Relaxed structures from a DFT study of Rh on Y's site in YAl3N4 (Cm)

They can include metastable forms and reference structures, such as a clean host or a free molecule. Learned potentials proposed many of the starting structures, and made any amorphous part.

A periodic cell (Al27N36RhY8), relaxed in r2SCAN with forces of up to 0.11 eV/Å left:
72
Lattice="0 -9.8123 0 9.1326 0 5.0285 -8.6343 -4.9061 5.0669" pbc="T T T"
Y 0.025 -6.702 0.037
Y 0.024 -3.11 0.036
N 0.143 -4.905 1.234
N 0.124 -8.434 1.392
N 0.124 -1.377 1.393
Al 1.826 -4.906 2.049
Al 1.852 -8.265 2.097
Al 1.852 -1.546 2.097
Al -1.317 -4.904 2.386
Al -1.37 -11.362 2.459
Al -1.369 -8.259 2.458
N 4.775 -8.209 3.448
N -1.184 -6.562 3.36
N 4.727 -4.907 3.423
N -1.183 -3.246 3.361
N 4.775 -1.606 3.445
N -1.277 -9.811 3.545
N 1.277 -4.906 3.916
N -4.674 -9.809 3.973
N 1.311 -8.193 3.963
N -4.646 -6.524 3.972
N -4.646 -3.282 3.973
N 1.31 -1.619 3.962
Al 0.412 -6.557 4.431
Al 0.413 -3.254 4.432
Al -5.547 -11.46 4.473
Al 0.385 -9.813 4.5
Al -5.548 -8.16 4.47
Al 6.393 -8.187 4.468
Al -5.569 -4.904 4.491
Al 6.363 -4.905 4.458
Al 6.393 -1.621 4.468
Y 3.249 -8.178 5.046
Y -2.672 -6.538 5.021
Y 3.202 -4.906 5.026
Y -2.672 -3.277 5.021
Y 3.248 -1.631 5.044
Y -2.778 -9.814 5.119
N -2.569 -11.487 6.408
N 3.324 -9.812 6.397
N -2.572 -8.142 6.407
N 3.338 -6.529 6.394
N -2.513 -4.907 6.391
N 3.337 -3.28 6.395
N -5.856 -11.483 6.529
N 0.088 -9.811 6.519
N 6.013 -8.192 6.499
N -5.858 -8.14 6.526
N 0.098 -6.559 6.455
N -5.749 -4.906 6.535
N 6.017 -4.904 6.489
N 0.101 -3.252 6.455
N 6.013 -1.616 6.498
Al -0.857 -11.448 7.145
Al 5.029 -9.809 7.136
Al -0.859 -8.176 7.144
Al 5.05 -6.531 7.123
Al -0.784 -4.904 7.107
Al 5.05 -3.278 7.125
Al -4.039 -11.475 7.524
Al 1.84 -9.813 7.52
Al -4.041 -8.151 7.523
Al 1.818 -6.559 7.465
Al -4.001 -4.906 7.495
Al 1.819 -3.25 7.468
N 1.867 -4.905 8.434
N 1.971 -11.455 8.483
N 1.969 -8.168 8.479
N -1.392 -11.45 9.023
N -1.394 -8.171 9.022
N -1.228 -4.904 8.983
Rh 0.571 -4.909 10.021

A periodic cell (Al27N36RhY8, atomic moments summing to 1.7 μB), relaxed in r2SCAN with forces of up to 0.14 eV/Å left:
72
Lattice="0 -9.8123 0 9.1326 0 5.0285 -8.6343 -4.9061 5.0669" pbc="T T T"
Y 0.01 -6.657 0.02
Y 0.036 -3.152 0.025
N 0.098 -8.399 1.34
N 0.148 -4.908 1.257
N 0.203 -1.418 1.34
Al 1.844 -8.267 2.075
Al 1.837 -4.909 2.053
Al 1.897 -1.565 2.084
Al -1.327 -11.364 2.432
Al -1.377 -8.238 2.447
Al -1.319 -4.902 2.396
N -1.189 -6.555 3.375
N 4.725 -4.895 3.418
N -1.167 -3.237 3.358
N 4.752 -1.604 3.44
N -1.252 -9.812 3.509
N 4.732 -8.171 3.451
N 1.288 -8.188 3.939
N 1.287 -4.907 3.924
N -4.658 -9.823 3.97
N -4.637 -6.543 3.98
N -4.643 -3.29 3.979
N 1.315 -1.622 3.952
Al 0.41 -6.549 4.435
Al 0.424 -3.258 4.434
Al -5.54 -11.465 4.48
Al 0.392 -9.816 4.485
Al -5.532 -8.179 4.476
Al 6.343 -8.15 4.469
Al -5.554 -4.922 4.526
Al 6.354 -4.887 4.453
Al 6.367 -1.604 4.468
Y 3.215 -8.19 5.046
Y -2.676 -6.528 5.032
Y 3.214 -4.92 5.029
Y -2.671 -3.268 5.008
Y -2.751 -9.81 5.095
Y 3.242 -1.657 5.05
N -2.575 -11.477 6.398
N 3.335 -9.831 6.39
N -2.562 -8.146 6.402
N 3.34 -6.543 6.394
N -2.528 -4.889 6.384
N 3.341 -3.304 6.406
N -5.86 -11.479 6.519
N 0.094 -9.811 6.515
N -5.83 -8.157 6.524
N 6.005 -8.179 6.504
N 0.106 -6.543 6.486
N -5.734 -4.901 6.549
N 6.02 -4.904 6.491
N 0.111 -3.262 6.484
N 6.028 -1.621 6.493
Al -0.863 -11.445 7.141
Al 5.04 -9.815 7.131
Al -0.855 -8.168 7.144
Al 5.049 -6.536 7.133
Al -0.817 -4.888 7.124
Al 5.056 -3.286 7.131
Al -4.053 -11.462 7.514
Al 1.854 -9.83 7.512
Al -4.035 -8.151 7.518
Al 1.846 -6.564 7.494
Al -4.003 -4.885 7.507
Al 1.842 -3.285 7.503
N 1.978 -11.47 8.485
N 1.985 -8.192 8.479
N 1.921 -4.951 8.522
N -1.366 -14.652 8.988
N -1.41 -11.428 9.015
N -1.397 -8.151 9.021
Rh 0.448 -4.91 10.015

A periodic cell (Al27N36RhY8, charge +2), relaxed in r2SCAN with forces of up to 0.18 eV/Å left:
72
Lattice="0 -9.8123 0 9.1326 0 5.0285 -8.6343 -4.9061 5.0669" pbc="T T T"
Y 0.025 -6.591 0.013
Rh 0.064 -0.004 0.04
N 0.144 -8.404 1.277
N 0.161 -4.903 1.29
N 0.144 -1.41 1.278
Al 1.935 -8.226 2.082
Al 1.863 -4.904 2.074
Al 1.933 -1.585 2.081
Al -1.406 -11.393 2.444
Al -1.406 -8.228 2.44
Al -1.333 -4.903 2.402
N -1.179 -6.573 3.357
N 4.724 -4.906 3.428
N -1.181 -3.236 3.361
N -1.222 -9.81 3.453
N 4.778 -8.196 3.469
N 4.774 -1.615 3.471
N 1.312 -8.184 3.899
N 1.294 -4.904 3.93
N 1.306 -1.625 3.895
N -4.642 -9.81 3.972
N -4.627 -6.52 4
N -4.63 -3.287 4
Al 0.426 -6.549 4.421
Al 0.423 -3.262 4.422
Al -5.517 -11.45 4.486
Al 0.407 -9.809 4.457
Al -5.516 -8.17 4.487
Al 6.374 -8.141 4.503
Al 6.342 -4.905 4.462
Al 6.371 -1.668 4.504
Al -5.502 -4.904 4.551
Y 3.216 -4.907 5.047
Y -2.717 -9.812 5.075
Y 3.235 -8.156 5.057
Y -8.61 -8.124 5.076
Y -2.65 -6.521 5.056
Y -2.656 -3.294 5.058
Y 3.226 -1.657 5.057
N -2.556 -11.471 6.395
N 3.335 -9.813 6.377
N -2.558 -8.154 6.396
N 3.323 -6.514 6.443
N 3.323 -3.298 6.443
N -5.836 -11.473 6.526
N 0.109 -9.81 6.49
N 6.01 -8.177 6.499
N -5.836 -8.148 6.527
N 0.127 -6.554 6.482
N -5.736 -4.906 6.548
N -2.475 -4.908 6.472
N 6.018 -4.903 6.498
N 0.129 -3.256 6.483
N 6.012 -1.632 6.499
Al -0.847 -11.44 7.133
Al 5.03 -9.811 7.135
Al -0.848 -8.183 7.133
Al -0.744 -4.905 7.133
Al 5.049 -6.516 7.151
Al 5.049 -3.29 7.152
Al 1.823 -13.036 7.503
Al -4.016 -11.461 7.526
Al 1.859 -9.812 7.498
Al -4.016 -8.163 7.526
Al 1.822 -6.587 7.502
Al -3.985 -4.906 7.538
N 1.985 -11.436 8.5
N 1.987 -8.187 8.498
N 1.85 -4.905 8.622
N -1.385 -11.436 9.017
N -1.388 -8.184 9.017
N -1.182 -4.902 9.094

A periodic cell (Al27N36RhY8, charge +2, atomic moments summing to 1.7 μB), relaxed in r2SCAN with forces of up to 0.26 eV/Å left:
72
Lattice="0 -9.8123 0 9.1326 0 5.0285 -8.6343 -4.9061 5.0669" pbc="T T T"
Y 0.038 -6.627 0.033
Y 0.04 -3.179 0.033
N 0.13 -8.445 1.328
N 0.156 -4.903 1.271
N 0.129 -1.361 1.329
Al 1.917 -8.235 2.094
Al 1.852 -4.904 2.071
Al 1.917 -1.574 2.094
Al -1.401 -8.229 2.448
Al -1.329 -4.903 2.395
Al -1.402 -11.39 2.451
N -1.174 -6.569 3.356
N 4.734 -4.906 3.428
N -1.173 -3.236 3.359
N -1.216 -9.809 3.462
N 4.782 -8.199 3.464
N 4.782 -1.614 3.461
N 1.317 -8.187 3.92
N 1.294 -4.904 3.929
N 1.316 -1.622 3.92
N -4.636 -9.81 3.982
N -4.637 -6.52 3.997
N -4.639 -3.289 3.996
Al 0.43 -6.549 4.424
Al 0.43 -3.259 4.426
Al -5.521 -11.449 4.489
Al 0.418 -9.811 4.475
Al -5.52 -8.173 4.489
Al 6.374 -8.137 4.498
Al 6.36 -4.904 4.463
Al 6.374 -1.673 4.497
Al -5.507 -4.905 4.551
Y -2.654 -6.526 5.044
Rh -8.59 -4.906 5.042
Y 3.219 -4.905 5.041
Y -2.658 -3.289 5.044
Y -2.71 -9.815 5.087
Y 3.244 -8.167 5.059
Y 3.244 -1.645 5.057
N -2.557 -11.478 6.399
N 3.332 -9.813 6.391
N -2.557 -8.152 6.398
N 3.331 -6.518 6.43
N -2.485 -4.907 6.446
N 3.328 -3.292 6.431
N -5.848 -11.477 6.529
N 0.103 -9.811 6.498
N 6.013 -8.179 6.499
N -5.848 -8.144 6.528
N 0.125 -6.554 6.482
N -5.744 -4.904 6.547
N 6.02 -4.903 6.497
N 0.126 -3.258 6.483
N 6.013 -1.63 6.498
Al -0.847 -11.443 7.142
Al 5.03 -9.81 7.139
Al -0.847 -8.182 7.142
Al 5.051 -6.516 7.146
Al -0.754 -4.906 7.106
Al 5.048 -3.292 7.146
Al 1.829 -13.035 7.493
Al -4.021 -11.462 7.525
Al 1.852 -9.813 7.508
Al -4.02 -8.162 7.524
Al 1.831 -6.589 7.491
Al -3.986 -4.905 7.528
N 1.982 -11.44 8.503
N 1.982 -8.185 8.501
N 1.843 -4.907 8.569
N -1.373 -11.44 9.025
N -1.372 -8.18 9.025
N -1.192 -4.904 9.065

A periodic cell (Al27N36RhY8, charge +4), relaxed in r2SCAN with forces of up to 0.22 eV/Å left:
72
Lattice="0 -9.8123 0 9.1326 0 5.0285 -8.6343 -4.9061 5.0669" pbc="T T T"
Y 0.034 -6.786 0.168
Y 0.034 -3.029 0.167
N 0.139 -4.907 1.167
N 0.163 -9.078 1.424
N 0.161 -0.726 1.421
Al 1.822 -4.906 2.027
Al 2.079 -8.295 2.132
Al 2.081 -1.518 2.134
Al -1.343 -4.905 2.316
Al -1.512 -11.317 2.501
Al -1.508 -8.307 2.498
N -1.139 -6.613 3.231
N -1.141 -3.197 3.231
N 4.747 -4.906 3.415
N 4.733 -8.202 3.466
N 4.73 -1.609 3.466
N -1.306 -9.812 3.575
N 1.303 -8.226 3.866
N 1.286 -4.906 3.875
N 1.304 -1.584 3.864
N -4.696 -9.81 4
N -4.627 -6.527 3.987
N -4.624 -3.281 3.99
Al 0.443 -6.565 4.344
Al 0.443 -3.247 4.343
Al -5.558 -11.463 4.485
Al 0.377 -9.813 4.522
Al -5.558 -8.159 4.485
Al 6.317 -8.104 4.489
Al 6.391 -4.905 4.472
Al 6.315 -1.706 4.489
Al -5.428 -4.904 4.562
Y -2.616 -6.551 4.997
Y 3.214 -4.908 5.026
Y -2.615 -3.262 5.001
Y 3.204 -11.441 5.088
Y 3.206 -8.188 5.084
Y -2.807 -9.814 5.181
N -2.56 -11.517 6.428
N 3.263 -9.814 6.448
N -2.561 -8.108 6.427
N 0.131 -6.564 6.419
N 3.317 -6.528 6.421
N -2.471 -4.909 6.385
N 3.316 -3.289 6.426
N 0.13 -3.248 6.417
N -5.898 -11.507 6.512
N 0.086 -9.811 6.524
N 5.988 -8.201 6.487
N -5.899 -8.116 6.512
N -5.634 -4.906 6.527
N 6 -4.904 6.486
N 5.987 -1.608 6.484
Al -0.731 -4.906 6.948
Al 5.036 -6.513 7.135
Al 5.035 -3.298 7.138
Al -0.845 -11.445 7.166
Al 4.968 -9.81 7.167
Al -0.845 -8.177 7.166
Al 1.811 -12.991 7.46
Al -4.028 -11.472 7.538
Al -4.027 -8.152 7.539
Al 1.814 -6.634 7.457
Al -3.928 -4.905 7.518
Al 1.788 -9.814 7.588
N 1.857 -4.905 8.499
N 1.898 -11.473 8.569
N 1.899 -8.154 8.568
N -1.321 -4.901 9.001
N -1.336 -11.464 9.067
N -1.337 -8.156 9.066
Rh 0.425 -4.917 9.698

A periodic cell (Al27N36RhY8, charge -2), relaxed in r2SCAN with forces of up to 0.13 eV/Å left:
72
Lattice="0 -9.8123 0 9.1326 0 5.0285 -8.6343 -4.9061 5.0669" pbc="T T T"
Y 0.019 -6.754 0.039
Y 0.02 -3.058 0.039
N 0.151 -4.906 1.206
N 0.246 -8.418 1.4
N 0.248 -1.393 1.401
Al 1.826 -4.906 2.034
Al 1.918 -8.281 2.105
Al 1.919 -1.532 2.104
Al -1.335 -11.296 2.363
Al -1.336 -8.326 2.363
Al -1.297 -4.906 2.379
N -1.171 -6.582 3.333
N -1.172 -3.229 3.333
N 4.722 -4.908 3.44
N 4.746 -8.178 3.453
N 4.746 -1.637 3.453
N -1.241 -9.812 3.553
N 1.267 -4.907 3.905
N 1.341 -11.433 3.992
N -4.67 -9.811 3.999
N 1.342 -8.193 3.993
N -4.649 -6.535 3.996
N -4.649 -3.275 3.996
Al 0.414 -6.57 4.422
Al 0.414 -3.243 4.421
Al -5.546 -11.462 4.498
Al 0.411 -9.813 4.502
Al -5.546 -8.162 4.497
Al 6.362 -8.192 4.501
Al -5.625 -4.907 4.534
Al 6.354 -4.906 4.474
Al 6.362 -1.621 4.503
Y -2.667 -6.56 4.983
Y 3.182 -4.906 5.032
Y -2.667 -3.256 4.984
Y 3.259 -11.448 5.081
Y -2.752 -9.814 5.105
Y 3.259 -8.179 5.08
Rh 8.523 -9.813 5.205
N -2.525 -4.909 6.309
N -2.566 -11.481 6.408
N 3.308 -9.813 6.428
N -2.566 -8.148 6.408
N 3.326 -6.52 6.396
N 3.326 -3.295 6.399
N -5.821 -11.464 6.539
N 0.087 -9.812 6.542
N -5.821 -8.161 6.54
N 5.935 -8.164 6.54
N 0.1 -6.552 6.47
N 6.007 -4.904 6.512
N 0.101 -3.261 6.47
N 5.935 -1.645 6.537
N -5.668 -4.906 6.58
Al -0.812 -4.907 7.092
Al -0.861 -11.457 7.162
Al 5.01 -9.81 7.162
Al -0.861 -8.169 7.163
Al 5.021 -6.523 7.152
Al 5.021 -3.286 7.153
Al -4.036 -11.465 7.53
Al 1.831 -9.813 7.546
Al -4.037 -8.162 7.53
Al 1.845 -6.492 7.541
Al -3.937 -4.907 7.52
Al 1.843 -3.321 7.542
N 1.976 -11.463 8.498
N 1.976 -8.163 8.497
N 1.95 -4.906 8.509
N -1.5 -4.907 8.85
N -1.419 -11.44 9.033
N -1.419 -8.183 9.033

A periodic cell (Al27N36RhY8, charge -2, atomic moments summing to 1.7 μB), relaxed in r2SCAN with forces of up to 0.19 eV/Å left:
72
Lattice="0 -9.8123 0 9.1326 0 5.0285 -8.6343 -4.9061 5.0669" pbc="T T T"
Y 0.008 -6.732 0.022
Y 0.009 -3.081 0.023
N 0.14 -4.906 1.235
N 0.221 -8.335 1.396
N 0.217 -1.472 1.392
Al 1.818 -4.906 2.042
Al 1.885 -8.255 2.099
Al 1.882 -1.556 2.096
Al -1.293 -11.375 2.426
Al -1.293 -8.247 2.426
Al -1.294 -4.905 2.405
N 4.717 -8.164 3.446
N -1.181 -6.555 3.395
N 4.713 -4.908 3.438
N -1.18 -3.255 3.394
N 4.714 -1.652 3.446
N -1.227 -9.812 3.518
N 1.277 -4.907 3.928
N 1.324 -11.439 4
N -4.651 -9.811 3.984
N 1.327 -8.186 4.003
N -4.655 -6.532 3.991
N -4.654 -3.278 3.991
Al -5.54 -11.455 4.494
Al 0.414 -9.813 4.501
Al -5.54 -8.169 4.494
Al 6.368 -8.185 4.45
Al 0.413 -6.557 4.458
Al 6.344 -4.906 4.464
Al 0.414 -3.256 4.457
Al 6.363 -1.63 4.452
Al -5.614 -4.906 4.563
Rh 8.719 -9.805 4.968
Y -2.694 -6.564 5.009
Y 3.196 -4.905 5.038
Y -2.693 -3.256 5.009
Y -2.736 -9.814 5.088
Y 3.249 -8.167 5.078
Y 3.245 -1.646 5.078
N -2.556 -4.91 6.311
N -2.569 -11.468 6.406
N 3.343 -9.812 6.414
N -2.569 -8.164 6.407
N 3.331 -6.515 6.416
N 3.33 -3.298 6.417
N -5.818 -11.454 6.529
N 0.095 -9.813 6.533
N -5.819 -8.171 6.528
N 6.008 -8.178 6.525
N 0.096 -6.543 6.495
N 6.016 -4.905 6.516
N 0.097 -3.271 6.494
N 6.008 -1.633 6.523
N -5.702 -4.906 6.587
Al 5.053 -9.811 7.146
Al 5.042 -6.529 7.148
Al -0.852 -4.908 7.121
Al 5.041 -3.28 7.149
Al -0.864 -11.454 7.156
Al -0.864 -8.173 7.157
Al -4.05 -11.457 7.52
Al 1.855 -9.813 7.533
Al -4.052 -8.171 7.52
Al -3.964 -4.907 7.529
Al 1.836 -6.503 7.553
Al 1.835 -3.311 7.555
N 1.989 -11.452 8.49
N 1.988 -8.173 8.489
N 1.924 -4.907 8.559
N -1.601 -4.909 8.834
N -1.43 -11.431 9.014
N -1.429 -8.192 9.016

A periodic cell (Al27N36RhY8, charge -4), relaxed in r2SCAN with forces of up to 0.27 eV/Å left:
72
Lattice="0 -9.8123 0 9.1326 0 5.0285 -8.6343 -4.9061 5.0669" pbc="T T T"
N 0.13 -4.895 1.285
N 0.064 -8.297 1.388
N 0.133 -1.494 1.376
Al 1.76 -8.352 2.055
Al 1.806 -4.917 2.09
Al 1.766 -1.521 2.168
N 2.904 -9.836 2.345
Al -1.348 -4.908 2.406
Al -1.317 -11.394 2.453
Al -1.353 -8.229 2.471
Al 4.745 -0.024 2.647
N -1.282 -6.522 3.437
N -1.268 -3.289 3.435
N -1.289 -9.823 3.535
N 4.922 -8.129 3.492
N 4.694 -4.915 3.486
N 4.884 -1.72 3.526
N -4.671 -9.805 3.933
N -4.667 -6.526 3.922
N -4.624 -3.276 3.919
N 1.134 -8.168 4.006
N 1.261 -4.92 3.981
N 1.149 -11.489 4.053
Al -5.754 -4.874 4.173
Al -5.549 -11.484 4.444
Al -5.544 -8.155 4.447
Al 0.323 -9.819 4.528
Al 6.484 -8.213 4.537
Al 0.326 -6.553 4.478
Al 6.365 -4.914 4.487
Al 0.329 -3.294 4.504
Al 6.464 -1.62 4.539
Y 3.183 -8.266 4.787
Rh -8.013 -4.649 4.786
Y 3.186 -1.604 4.9
Y -8.525 -11.617 5.048
Y -2.798 -9.826 5.073
Y -8.539 -7.989 5.082
Y -2.756 -6.53 5.081
Y -2.732 -3.314 5.093
Y 3.176 -4.907 5.162
N 3.397 -6.726 6.236
N 3.358 -9.799 6.279
N 3.364 -3.147 6.342
N -2.579 -11.451 6.409
N -2.594 -8.196 6.413
N -5.825 -11.475 6.544
N 0.07 -9.817 6.539
N -5.831 -8.158 6.548
N 6.046 -8.203 6.546
N 0.04 -6.612 6.473
N -2.521 -4.936 6.452
N 5.98 -4.913 6.477
N 0.027 -3.254 6.494
N 6.053 -1.618 6.534
Al 5.038 -9.81 7.085
Al 5.044 -6.605 7.079
Al 5.056 -3.22 7.094
Al -0.874 -11.452 7.168
Al -0.887 -8.198 7.165
Al 1.846 -6.688 7.327
Al -0.773 -4.925 7.268
Al 1.892 -9.799 7.436
Al 1.789 -13.05 7.515
Al -4.024 -11.46 7.56
Al -4.039 -8.184 7.567
N 2.053 -5.008 7.886
N 2.037 -11.366 8.4
N 2.017 -8.206 8.417
N -1.359 -11.422 9.043
N -1.357 -8.209 9.048
N -1.334 -4.924 9.078

A periodic cell (Al27N36RhY8, charge -3, atomic moments summing to 0.9 μB), relaxed in r2SCAN with forces of up to 0.28 eV/Å left:
72
Lattice="0 -9.8123 0 9.1326 0 5.0285 -8.6343 -4.9061 5.0669" pbc="T T T"
N 0.132 -4.912 1.258
N 0.109 -8.36 1.396
N 0.115 -1.46 1.396
Al 1.808 -4.913 2.07
Al 1.775 -8.329 2.151
Al 1.778 -1.501 2.156
N 2.908 -9.82 2.347
Al -1.344 -4.912 2.392
Al -1.341 -11.386 2.466
Al -1.344 -8.247 2.467
Al 4.743 -9.82 2.645
N -1.262 -6.532 3.415
N 4.736 -4.915 3.441
N -1.258 -3.289 3.414
N 4.895 -8.118 3.514
N 4.892 -1.711 3.514
N -1.299 -9.818 3.551
N -4.687 -9.815 3.937
N -4.66 -6.53 3.914
N -4.658 -3.291 3.913
N 1.158 -11.48 4.046
N 1.156 -8.16 4.042
N 1.261 -4.914 3.957
Al -5.725 -4.912 4.196
Al -5.551 -11.482 4.444
Al -5.554 -8.154 4.443
Al 0.322 -9.82 4.542
Al 6.466 -8.209 4.534
Al 0.335 -6.541 4.48
Al 6.389 -4.912 4.472
Al 0.338 -3.285 4.481
Al 6.464 -1.616 4.532
Y 3.195 -8.239 4.869
Rh -8.009 -4.905 4.901
Y 3.195 -1.587 4.874
Y -8.536 -11.649 5.09
Y -2.809 -9.823 5.089
Y -8.537 -7.986 5.092
Y -2.741 -6.526 5.067
Y 3.211 -4.914 5.058
Y -2.74 -3.304 5.065
N 3.345 -9.818 6.308
N 3.365 -6.646 6.282
N 3.365 -3.185 6.282
N -2.575 -11.469 6.401
N -2.576 -8.175 6.402
N -2.534 -4.916 6.437
N -5.838 -11.487 6.536
N 0.071 -9.82 6.548
N -5.837 -8.15 6.537
N 6.04 -8.201 6.541
N 0.039 -6.579 6.477
N 5.991 -4.911 6.467
N 0.04 -3.251 6.48
N 6.04 -1.622 6.539
Al 5.034 -9.817 7.093
Al 5.048 -6.585 7.075
Al 5.047 -3.237 7.075
Al -0.873 -11.454 7.164
Al -0.874 -8.187 7.165
Al -0.801 -4.914 7.247
Al 1.821 -6.621 7.363
Al 1.821 -3.209 7.367
Al -4.02 -11.472 7.549
Al 1.875 -9.819 7.46
Al -4.023 -8.168 7.549
N 1.961 -4.916 8.023
N 2.007 -11.44 8.41
N 2.003 -8.199 8.412
N -1.342 -11.436 9.046
N -1.342 -8.2 9.047
N -1.335 -4.913 9.069

A periodic cell (Al27N36RhY8, charge -1, atomic moments summing to 0.8 μB), relaxed in r2SCAN with forces of up to 0.12 eV/Å left:
72
Lattice="0 -9.8123 0 9.1326 0 5.0285 -8.6343 -4.9061 5.0669" pbc="T T T"
Y 0.018 -6.725 0.041
Y 0.02 -3.087 0.041
N 0.145 -4.906 1.226
N 0.212 -8.424 1.394
N 0.211 -1.388 1.395
Al 1.825 -4.907 2.047
Al 1.898 -8.273 2.106
Al 1.898 -1.54 2.105
Al -1.322 -11.357 2.438
Al -1.322 -8.266 2.436
Al -1.303 -4.905 2.39
N -1.168 -6.567 3.361
N 4.721 -4.908 3.43
N -1.168 -3.244 3.361
N 4.732 -1.633 3.449
N -1.246 -9.812 3.537
N 4.732 -8.182 3.45
N 1.279 -4.906 3.922
N 1.324 -11.436 3.986
N -4.662 -9.81 3.991
N 1.325 -8.19 3.987
N -4.657 -6.528 3.988
N -4.657 -3.282 3.989
Al 0.419 -6.559 4.445
Al 0.418 -3.254 4.445
Al -5.546 -11.459 4.491
Al 0.406 -9.813 4.507
Al -5.546 -8.164 4.49
Al 6.356 -8.182 4.46
Al 6.354 -4.906 4.463
Al 6.356 -1.63 4.461
Al -5.617 -4.906 4.554
Y -2.683 -6.552 4.997
Y 3.203 -4.908 5.032
Y -2.684 -3.264 4.998
Y 3.245 -11.449 5.078
Y -2.752 -9.814 5.111
Rh 8.727 -9.813 5.064
Y 3.245 -8.175 5.078
N -2.546 -4.908 6.318
N -2.57 -11.483 6.408
N 3.33 -9.813 6.42
N -2.57 -8.146 6.408
N 3.326 -6.516 6.416
N 3.325 -3.297 6.416
N -5.835 -11.465 6.533
N 0.087 -9.813 6.534
N -5.836 -8.16 6.533
N 6.002 -8.183 6.515
N 0.1 -6.545 6.478
N 6.015 -4.904 6.508
N 0.102 -3.268 6.478
N 6.003 -1.628 6.514
N -5.701 -4.906 6.579
Al 5.038 -6.526 7.145
Al -0.833 -4.907 7.086
Al 5.037 -3.284 7.146
Al -0.861 -11.458 7.155
Al 5.038 -9.811 7.153
Al -0.861 -8.168 7.155
Al -4.047 -11.467 7.522
Al 1.84 -9.813 7.537
Al -4.047 -8.16 7.522
Al 1.83 -6.509 7.541
Al -3.972 -4.907 7.511
Al 1.829 -3.305 7.542
N 1.972 -11.457 8.497
N 1.972 -8.17 8.496
N 1.88 -4.907 8.568
N -1.479 -4.906 8.858
N -1.411 -11.443 9.026
N -1.411 -8.181 9.027

A periodic cell (Al27N36RhY8, charge -1, atomic moments summing to 2.5 μB), relaxed in r2SCAN with forces of up to 0.13 eV/Å left:
72
Lattice="0 -9.8123 0 9.1326 0 5.0285 -8.6343 -4.9061 5.0669" pbc="T T T"
N 0.159 -8.326 1.343
N 0.143 -4.906 1.263
N 0.158 -1.487 1.344
Al 1.83 -4.905 2.05
Al 1.848 -8.247 2.072
Al 1.847 -1.566 2.071
Al -1.321 -8.235 2.428
Al -1.311 -4.905 2.408
Al -1.322 -1.576 2.429
N 4.726 -8.178 3.441
N -1.189 -6.555 3.394
N 4.72 -4.907 3.422
N -1.189 -3.256 3.395
N 4.725 -1.635 3.44
N -1.24 -9.812 3.497
N 1.286 -4.906 3.931
N -4.646 -9.81 3.967
N 1.298 -8.185 3.962
N -4.633 -6.535 3.98
N -4.633 -3.272 3.979
N 1.298 -1.626 3.962
Al 0.409 -6.548 4.448
Al 0.41 -3.262 4.447
Al -5.529 -11.452 4.48
Al 0.395 -9.812 4.481
Al -5.529 -8.17 4.48
Al 6.349 -8.183 4.466
Al -5.558 -4.904 4.525
Al 6.349 -4.905 4.455
Al 6.349 -1.626 4.466
Y 3.224 -8.172 5.047
Y -2.681 -6.543 5.028
Y 3.214 -4.905 5.032
Y -2.682 -3.271 5.029
Y 3.224 -1.639 5.046
Y -8.614 -11.574 5.075
Y -2.738 -9.814 5.08
Y -8.614 -8.05 5.074
N -2.568 -11.468 6.401
N 3.348 -9.812 6.388
N -2.568 -8.159 6.401
N 3.354 -6.529 6.391
N -2.543 -4.907 6.378
N 3.353 -3.281 6.392
N -5.831 -11.462 6.519
N 0.098 -9.811 6.52
N -5.83 -8.161 6.518
N 6.021 -8.179 6.504
N 0.106 -6.542 6.502
N 6.024 -4.904 6.496
N 0.106 -3.268 6.501
N 6.021 -1.629 6.502
N -5.741 -4.906 6.553
Al -0.862 -11.45 7.149
Al 5.055 -9.81 7.128
Al -0.862 -8.172 7.149
Al 5.06 -6.534 7.133
Al 5.06 -3.274 7.133
Al -0.841 -4.904 7.151
Al -4.05 -11.461 7.513
Al 1.868 -9.811 7.513
Al -4.05 -8.164 7.513
Al 1.864 -6.533 7.512
Al -4.009 -4.906 7.514
Al 1.862 -3.276 7.513
N 2.001 -11.447 8.475
N 2.001 -8.175 8.475
N 1.991 -4.904 8.487
N -1.419 -11.448 9.016
N -1.42 -8.174 9.015
N -1.468 -4.904 8.976
Rh 0.418 -4.909 9.931

A periodic cell (Al27N36RhY8, charge +1, atomic moments summing to 0.8 μB), relaxed in r2SCAN with forces of up to 0.14 eV/Å left:
72
Lattice="0 -9.8123 0 9.1326 0 5.0285 -8.6343 -4.9061 5.0669" pbc="T T T"
Y 0.016 -6.648 0.025
Y 0.019 -3.17 0.022
N 0.126 -8.429 1.329
N 0.145 -4.907 1.26
N 0.126 -1.39 1.329
Al 1.877 -8.253 2.084
Al 1.836 -4.909 2.06
Al 1.877 -1.566 2.085
Al -1.385 -11.377 2.447
Al -1.387 -8.25 2.444
Al -1.332 -4.908 2.391
N -1.186 -6.573 3.352
N 4.717 -4.911 3.418
N -1.187 -3.243 3.355
N -1.258 -9.813 3.501
N 4.766 -8.206 3.455
N 4.765 -1.613 3.453
N 1.301 -8.193 3.929
N 1.279 -4.908 3.921
N 1.299 -1.624 3.929
N -4.668 -9.812 3.97
N -4.645 -6.527 3.982
N -4.646 -3.287 3.981
Al 0.412 -6.556 4.423
Al 0.411 -3.261 4.424
Al -5.541 -11.459 4.476
Al 0.388 -9.815 4.479
Al -5.543 -8.168 4.477
Al 6.37 -8.164 4.483
Al -5.537 -4.908 4.523
Al 6.343 -4.907 4.454
Al 6.369 -1.651 4.482
Y 3.23 -8.173 5.048
Y -2.667 -6.532 5.029
Y 3.204 -4.908 5.031
Y -2.672 -3.291 5.03
Y 3.228 -1.647 5.046
Y -2.758 -9.814 5.095
N -2.571 -11.485 6.397
N 3.322 -9.816 6.385
N -2.572 -8.148 6.398
N 3.323 -6.525 6.412
N -2.506 -4.911 6.422
N 3.323 -3.292 6.413
N -5.858 -11.483 6.523
N 0.09 -9.814 6.504
N 6.005 -8.188 6.495
N -5.857 -8.147 6.525
N 0.107 -6.557 6.467
N -5.752 -4.909 6.537
N 6.011 -4.906 6.489
N 0.108 -3.26 6.468
N 6.009 -1.627 6.494
Al -0.861 -11.447 7.136
Al 5.023 -9.815 7.133
Al -0.861 -8.181 7.135
Al 5.042 -6.526 7.133
Al -0.778 -4.908 7.111
Al 5.042 -3.287 7.132
Al -4.038 -11.474 7.518
Al 1.842 -9.816 7.506
Al -4.039 -8.158 7.519
Al 1.818 -6.574 7.482
Al -4.005 -4.909 7.509
Al 1.817 -3.243 7.483
N 1.967 -11.451 8.489
N 1.968 -8.18 8.487
N 1.852 -4.908 8.527
N -1.398 -11.446 9.016
N -1.397 -8.179 9.016
N -1.227 -4.906 9.027
Rh 0.53 -4.911 10.049
